Formula & Space group & System & Method & Result \\
\hline
Cr2VMoO8 & Imm2 & - & r²SCAN+U fit to orders & Curie-Weiss temperature by the fit to orders 185 K; spin-wave stiffness by the fit to orders 89 meV Å² \\
NOPa & Pnma, No. 62 & ISPIN = 1 & r²SCAN+rVV10 & density 11.63 g/cm³; cohesive energy 7.73 eV/atom \\